PBEsol gives monoclinic LuScAl₄S₈ [C2/m, #12] a ρ of 3.588 g cm⁻³, an average nearest-neighbor distance of 2.362 Å, a lattice parameter along the a axis of 12.58 Å, a b-axis lattice constant of 7.307 Å, a lattice parameter c of 7.146 Å and a conventional unit cell angle β of 124.6 degrees. r²SCAN predicts that monoclinic Cu₂CdGeSe₃Te [Cm, #8] (-0.5% [010] uniaxial strain) has an E_strain of 0.127 meV atom⁻¹ and a uniaxial stress (+ tensile, − compressive) of -0.334 GPa. N12 gives monoclinic BaSrAg₂Se₃ [Cm, #8] a heat of formation of -1.06 eV/atom. HSE06 predicts that trigonal MgCuInSn [P3m1, #156] has a softest optical mode frequency at q = 0 (negative if unstable) of 83.21 cm^-1. PBEsol gives tetragonal FeCo₂Sb [I4/mmm, #139] (under biaxial strain of -1.5% in the (001) plane) a lattice parameter along the a axis of 3.834 Å, a lattice parameter c of 6.808 Å, a ρ of 9.807 g cm⁻³, an average nearest-neighbor distance of 2.563 Å, a shortest Fe–X distance (X in the first shell) of 2.563 Å and a longest Fe–neighbour distance in the first coordination sphere of 2.711 Å. GAM gives rhombohedral HfNbBN [R3m, #160] a mean atomic volume of 11.9 Å3/atom. PBEsol gives orthorhombic Mg₂Zn₂S₃Te [Amm2, #38] (-3.6% [010] uniaxial strain) a softest optical mode frequency at q = 0 (negative if unstable) of 40.70 cm^-1. LDA gives rhombohedral ordered GaSe₀.₅S₀.₅ [R3m, #160] (-0.5% [11̄00] uniaxial strain) an E_strain of 0.178 meV atom⁻¹ and a uniaxial stress (+ tensile, − compressive) of -0.503 GPa. rMS-RPBEl predicts that tetragonal TaNb₂Mo₅ [I4/mmm, #139] has a near-Fermi-level density of states (DOS, window half-width ≈ 0.2 eV) of 0.527 states/eV per atom. HSE06 gives orthorhombic SrZnPd₄ [Cmmm, #65] (remark: doubtful: the cell and its end members may not have kept one structure) a ΔE_mix vs. P6/mmm SrZn₅ and P6/mmm SrPd₅ of -284.1 meV atom⁻¹. PET-OMat-S (machine-learned potential) predicts that Cu2Sb-type MnAlGe [P4/nmm] (at 5 GPa) (remark: without LO-TO splitting) has a maximum zone-center phonon frequency (no LO-TO splitting) of 343 cm^-1. PBEsol+DMFT gives ScRh3 [Pm-3m] a largest persistent d-electron local moment in the paramagnet of 0.072 μB, a largest unscreened (instantaneous) d-shell local moment of 1.237 μB and a quasiparticle mass renormalisation of 1.154. PBEsol gives tetragonal CsMg₄PAs₂ [P4/mmm, #123] (remark: doubtful) an ε_∞ (isotropic average) of 7.439 and an isotropically averaged refractive index n(λ → ∞) of 2.728. WC predicts that monoclinic CaPbCdO₂ICl [Cm, #8] has a calculated E_gap of 2.85 eV. PET-MAD-S 1.6+D3(BJ) (machine-learned potential) gives Hg3Ga3TeSe2I3 [P31m] a G_H of 14.49 GPa, an E_Hill of 36.50 GPa, a frequency of the highest optical mode at Γ in the computed cell of 254.3 cm^-1, a ΔE_mix vs. P3m1 HgGaTeI and P3m1 HgGaSeI of -0.059 meV atom⁻¹ and an isotropic Poisson ratio (VRH) of 0.260. HSE06 gives orthorhombic MnIr₂ [Cmmm, #65] a total magnetic moment per atom of 1.09 Bohr magnetons per atom. PET-OMAD-S (machine-learned potential) predicts that monoclinic InGa₃As₂Sb₂ [Pm, #6] has a heat of formation of -0.17 eV/atom. PET-OMat-S (machine-learned potential) predicts that TaNbAl [I4mm] has a c44 of 78.12 GPa, an isotropic Poisson ratio (VRH) of 0.322, a longitudinal sound velocity v_l (polycrystalline) of 5.041 km/s, an aggregate shear-wave velocity V_S of 2.584 km/s and a Θ_D (elastic) of 331.2 K. r²SCAN gives TaVSi2As2 [P4mm] a lattice parameter along the a axis of 3.446 Å, a lattice parameter c of 7.671 Å, a ρ of 7.984 g cm⁻³ and an average nearest-neighbor distance of 2.559 Å. PBEsol predicts that cubic Mn₅Al₃ [Im3̄m, #229] has a softest optical mode frequency at q = 0 (negative if unstable) of 72.99 cm^-1. r2SCAN+rVV10 gives trigonal Li₂CrO₂ [P3̄m1, #164] (remark: not the ground state) a mean atomic volume of 12.6 Å3/atom. PBEsol gives cubic PtRu₃ [Pm3̄m, #221] a near-Fermi-level density of states (DOS, window half-width ≈ 0.2 eV) of 0.992 states/eV per atom and a Fermi velocity averaged over the Fermi surface of 6.140 10⁵ m/s. HSE06+BSE predicts that Hf2PbGeO8 [Cmm2] (on the lattice of Hf2SnGeO8) has an index of refraction at 589 nm (excitons included) of 2.191. LDA predicts that monoclinic NaLiCdO₂ [C2/m, #12] (remark: doubtful: it includes the strain energy of another functional's geometry) has a heat of formation of -1.58 eV/atom.